DFT results

Q: What does r²SCAN give for Rh4Si7Y4 (space group Pmma, No. 51)?
A: The net magnetic moment μ is 0.00 μ_B/atom.

Q: What does r2SCAN+rVV10 give for Cl9Cs3Fe2 (space group P6_3/mmc, No. 194)?
A: The net magnetic moment μ is 0.00 μ_B/atom.

Task: estimate the r²SCAN result for Ag3VO4 (space group C2/c).
Answer: net magnetic moment μ 0.00 μ_B/atom

Q: What does r²SCAN give for Cl4Li2V (space group Cmmm, No. 65)?
A: The net magnetic moment μ is 0.00 μ_B/atom.

Task: estimate the r2SCAN+rVV10 result for CaGa2O4 (space group P2_1/m, No. 11).
Answer: net magnetic moment μ 0.00 μ_B/atom

Q: What does r²SCAN give for F2O8Sr3W2 (space group P-1, No. 2)?
A: The net magnetic moment μ is 0.00 μ_B/atom.

Q: What does HSE give for B-Ta2O5 (space group C2/c)?
A: The net magnetic moment μ is 0.00 μ_B/atom.

Q: What does GGA-PBE give for Ba5Si3 (space group I4/mcm, No. 140)?
A: The net magnetic moment μ is 0.00 μ_B/atom.

Task: estimate the r²SCAN result for CsCuF4 (space group P4/nmm, No. 129).
Answer: net magnetic moment μ 0.00 μ_B/atom

Task: estimate the r²SCAN result for Ni3SiAs5 (space group Pmn21).
Answer: net magnetic moment μ 0.00 μ_B/atom

Q: What does r²SCAN give for As2CrIrK (space group I-4m2, No. 119)?
A: The net magnetic moment μ is 0.00 μ_B/atom.

Q: What does r2SCAN+U+rVV10 give for Tl3Fe2Cl9 (space group P63/mmc)?
A: The net magnetic moment μ is 0.00 μ_B/atom.

Task: estimate the r2SCAN0 result for BeCO3 (space group Pma2, No. 28).
Answer: net magnetic moment μ 0.00 μ_B/atom

Task: estimate the r2SCAN+rVV10 result for I3In (space group R-3, No. 148).
Answer: net magnetic moment μ 0.00 μ_B/atom

Q: What does GGA-PBE give for AsNiP (space group Cc, No. 9)?
A: The net magnetic moment μ is 0.00 μ_B/atom.

Task: estimate the GGA-PBE result for U2As3 (space group Pnma).
Answer: net magnetic moment μ 0.00 μ_B/atom